Calculated properties

Ni4CuAuIn6 (space group Immm) by PBE → ΔE_mix vs. Cmmm Ni₂AuIn₃ and Cmmm Ni₂CuIn₃ 5.707 meV atom⁻¹